Crystal & Space group & System & Theory & Remark & Result \\
\hline
gas-phase dissociative ionization e⁻ + MoO2Et → Mo(O)Et⁺ (rearranged) + O + 2 e⁻ & - & - & CCSD(T)//ωB97X-D3(BJ) & not checked against measurements; some of this molecule's thresholds have a large triples correction; a ground state's spin is unsure & thermochemical threshold at 0 K 14.05 eV \\
the gas-phase reaction Cu(acac)2 → Cu(CH3C(O)CHCO)(acac) + CH3 & - & acac: acetylacetonate & a collision-limit estimate on r2SCAN-D4//PBE0-D3(BJ) with Lindemann falloff & not checked against measurements & log10 of the upper-bound first-order rate constant (s⁻¹) at 300 °C under 100 Pa of N2 -7.0 \\
VSi2 & P6222 & vanadium self-interstitial & PBEsol + transition-state theory with r2SCAN vibrations & the same calculation in r2SCAN missed its lab check on diffusion in compounds; a lower path may exist & log10 of the defect diffusivity in the basal plane in cm²/s at 300 °C -13.6 \\
bare Mo(110) & - & reaction HfCl4 → HfCl3* + Cl* at a full inhibitor layer of butanethiol (bound by BuSH → C4H9S* + ½ H2; 5.9 per nm²), 1.54 nm² cell, gas at 10 Pa & transition-state theory on optB88-vdW//r2SCAN+rVV10 & not checked against measurements; from a constrained structure, not a true saddle; the inhibitors move aside, over an unknown barrier; the top may be a constrained point on the way into the layer; with estimated vibrations & log k (base 10, k in s⁻¹) for the surface reaction from the adsorbed state at 250 °C -20.4 \\
single Ir adatom at a close-packed step on Ir(100) & - & - & transition-state theory on PBEsol with r2SCAN+rVV10's prefactor & the same calculation in r2SCAN+rVV10 missed its lab check on barriers & on-terrace surface-diffusion hopping rate per path at 25 °C 4e-08 s⁻¹; on-terrace surface-diffusion hopping rate per path at 100 °C 0.00036 s⁻¹; on-terrace surface-diffusion hopping rate per path at 250 °C 11 s⁻¹; on-terrace surface-diffusion hopping rate per path at 400 °C 3600 s⁻¹ \\
BO(ads) → B(ads) + O(ads) on δ-Ni2Si(100) (Ni-terminated, cell axes b < a < c) & - & - & harmonic transition-state theory on RPBE//rev-vdW-DF2 & - & log10 k_f(200 °C) in s⁻¹ -10.4; log10 k_f(300 °C) in s⁻¹ -6.4; log10 k_f(400 °C) in s⁻¹ -3.6; log10 of the backward rate constant in site⁻¹ s⁻¹ at 300 °C and unit coverages 6.5 \\
gaseous Ni(allyl)⁻ & - & triplet, anion of: (allyl)nickel & ωB97X-D3(BJ) & - & zero-point vibrational energy 1.848 eV \\
electron-induced cleavage of a free Pd(PF3)2 molecule into neutral Pd(PF3), the PF3⁺ fragment ion and 2 outgoing electrons & - & - & B2GP-PLYP-D3(BJ)//ωB97X-D3(BJ) & not checked against measurements & thermochemical threshold at 0 K 12.63 eV \\
m-phase ZrO2 (P21/c) with a cerium content of 3.12% of all cations & - & zero stress, one Zr31CeO64 special quasirandom structure (SQS) & GGA-PBEsol & not checked against measurements & average high-frequency dielectric constant ε_∞ 5.37 \\
the second transition state in the aqueous cleavage of the Si-H bond of Si(SiH3)(OH)2-H (a cluster model of silicon) by OH⁻ & - & 3 further explicit waters, etchant at 1 mol/L, associative path; at this point: Si-H breaks & B3LYP-D4/C-PCM & - & length of the Si–H bond to the leaving group 2.169 angstrom; abs(ν_imag) 232 1/cm \\
wurtzite Al0.67Sc0.33N with Ga on 16.7% of the cation sites & - & (0001) film at -3% biaxial strain, one quasi-random Al24Sc16Ga8N48 cell, single domain & r2SCAN+rVV10 & this method missed its lab check & effective piezoelectric coefficient d33,f of a clamped film along the film normal 4.38 pm/V \\
bare W(110) surface relative to amorphous SiO2 with 4.1 OH nm⁻² & - & initial uptake of tricarbonyl(trimethylenemethane)ruthenium after the inhibitor butanal (100 Pa; a full layer wherever it stays), precursor pressure of 10 Pa & transition-state theory on rev-vdW-DF2//r2SCAN+rVV10 (no better than guessing on published processes) & this method missed its lab check on sticking probabilities; first steps on ideal surfaces, not a film's selectivity; one patch of a glass that a learned potential made; the reference surface relaxed to a lower form; the slab has a lower form; this approach missed its lab check on selectivity; uptake on W(110) is rough & decadic logarithm of the uptake rate ratio r(W(110))/r(SiO2) at 150 °C -11.6 \\